[r²SCAN] TiNi2ZnAl4 (I4/mmm): electronic DOS at the Fermi energy = 0.49 per eV per atom
[r²SCAN] La2CuSiN (P21/m): electronic DOS at the Fermi energy = 0.37 per eV per atom
[r²SCAN] BaRhIrGa2 (P4/nmm): electronic DOS at the Fermi energy = 0.42 per eV per atom
[r²SCAN] Ca3Au4Zn2In2 (P-3m1): electronic DOS at the Fermi energy = 0.41 per eV per atom
[r²SCAN] YAlSi (I41md): electronic DOS at the Fermi energy = 0.069 per eV per atom
[r²SCAN] Cr2MnRuN (Amm2): electronic DOS at the Fermi energy = 0.57 per eV per atom
[r²SCAN] TmAgSi (P-62m): electronic DOS at the Fermi energy = 0.13 per eV per atom
[r²SCAN] NbNi3P2 (Pm): electronic DOS at the Fermi energy = 0.34 per eV per atom
[r²SCAN] La12Co6Cu (Im-3): electronic DOS at the Fermi energy = 0.90 per eV per atom
[r²SCAN] Pd5Al2Ge (Pbam): electronic DOS at the Fermi energy = 0.37 per eV per atom
[r²SCAN] La2Au4InGe3 (P-4m2): electronic DOS at the Fermi energy = 0.37 per eV per atom
[r2SCAN+rVV10] La8Sb3Te4Se (R-3m): electronic DOS at the Fermi energy = 0.46 per eV per atom
[r²SCAN] La2Pt4SnGe3 (P-4m2): electronic DOS at the Fermi energy = 0.60 per eV per atom
[r2SCAN+rVV10] PtBi4 (I41/a): electronic DOS at the Fermi energy = 0.46 per eV per atom
[r²SCAN] La8Ru3Rh2 (C2/m): electronic DOS at the Fermi energy = 0.33 per eV per atom
[r²SCAN] Sr2Au3Sn4Bi (P-4m2): electronic DOS at the Fermi energy = 0.35 per eV per atom
[r²SCAN] Fe5Ir4 (I4/mmm): electronic DOS at the Fermi energy = 0.76 per eV per atom
[r²SCAN] Mg2Ru2Ge (P4/mbm): electronic DOS at the Fermi energy = 0.46 per eV per atom
[r²SCAN] LaMg10Pd2 (Fmmm): electronic DOS at the Fermi energy = 0.49 per eV per atom
[r²SCAN] SrPd4Si4 (P42/nmc): electronic DOS at the Fermi energy = 0.30 per eV per atom
[r²SCAN] MgRhAgIn (F-43m): electronic DOS at the Fermi energy = 0.42 per eV per atom
[r2SCAN+rVV10] V3WTe7Se (R3m): electronic DOS at the Fermi energy = 0.11 per eV per atom
[r²SCAN] Sc3Co5B2 (P4/mbm): electronic DOS at the Fermi energy = 0.32 per eV per atom
[r²SCAN] Zr2IrAl (P21/m): electronic DOS at the Fermi energy = 0.74 per eV per atom